Q: What does ωB97X-D3(BJ) give for gaseous WF5(SH) (name: pentafluoro(sulfanyl)tungsten)?
A: The zero-point vibrational energy (ZPVE) is 0.597 eV, the lowest harmonic vibrational wavenumber is 48 1/cm and the highest harmonic frequency is 2761 1/cm.

Q: What does ωB97X-D3(BJ) give for gaseous BiO⁻ (triplet, anion of: bismuth monoxide)?
A: The R_Bi–O is 1.956 angstrom.

Q: What does r2SCAN+rVV10 give for the reaction [C6H5N]H* + MoO2Cl2 → [C6H5N]MoO2Cl* + HCl at a full inhibitor layer of aniline (bound by aniline + OH* → C6H6N* + H2O; 4.5 per nm²), less one molecule per cell, on amorphous Al₂O₃ surface bearing 7.2 OH groups per nm² (1.11 nm² surface unit cell) (remark: one patch of a glass that a learned potential made; the slab has a lower form)?
A: The reacting H-Cl distance at the transition state is 1.55 angstrom, the reacting Mo-N distance at the transition state is 2.04 angstrom, the reacting N-H distance at the transition state is 1.35 angstrom and the reacting Mo-Cl distance at the transition state is 3.72 angstrom.

Q: What does r2SCAN give for a Ga atom (neighbours O at 1.80, 1.81, 1.84 and 1.88 Å; nearest metal In at 2.99 Å; 2.21 Å from the defect) at an O vacancy (charge +2; the missing O was bonded to 3 In and 1 Ga; nearest metals In at 2.0 Å, Ga at 2.2 Å, In at 2.4 Å, In at 2.8 Å and Zn at 3.5 Å) in amorphous InGaZnO4 of low density (4.75 g/cm³) (remark: such values missed their lab check; a learned potential made the glass)?
A: The ⁷¹Ga C_Q is 11.7 MHz and the asymmetry parameter of the nuclear quadrupole interaction is 0.67.

Task: estimate the rev-vdW-DF2//r2SCAN+rVV10 result for Ru(0001) slab, initially bare, with N surface coverage of 11.9 atoms per square nanometre (surface unit cell of 0.76 nm²) (remark: a rebuilt layer, which a real surface needn't reach; r2SCAN+rVV10 missed its lab check on level shifts).
Answer: work function (WF) 5.90 eV and change in work function from the unmodified surface 0.67 eV

Task: estimate the scalar-relativistic r2SCAN result for the Mn + Cu system (two neutral atoms in free space) (lowest electronic state found, positive when Cu carries the partial positive charge).
Answer: μ at 0.6 Å separation -2.14 D, μ at 0.7 Å separation -2.84 D, μ at 0.8 Å separation -3.29 D, μ at 0.9 Å separation -3.63 D, μ at 1 Å separation -3.57 D and μ at 1.1 Å separation -3.25 D

Task: estimate the PBEsol result for a 3-atom Pt cluster on monolayer WS2 (unreacted with the surface) (remark: the same calculation in r2SCAN+rVV10 missed its lab check).
Answer: energy of the heaped or upright form less the flat-lying form -0.71 eV

Q: What does transition-state theory with Eckart tunneling on r2SCAN-D4//ωB97X-D3(BJ) give for the homogeneous gas-phase protolytic reaction between WF₆ and HCl producing WClF₅ and HF (remark: the same calculation in ωB97M-V missed its lab check on rates; part of the path wasn't followed, so the barrier may be higher)?
A: The log10(k∞/cm³ molecule⁻¹ s⁻¹) at 100 °C is -25.6, the log10(k∞/cm³ molecule⁻¹ s⁻¹) at 200 °C is -22.8, the log10(k∞/cm³ molecule⁻¹ s⁻¹) at 300 °C is -21.0 and the log10(k∞/cm³ molecule⁻¹ s⁻¹) at 400 °C is -19.7.